We ran HSE06 on Mg₂PSb₃ in Cmc2₁, No. 36 and found that its calculated E_gap is 0.7 eV.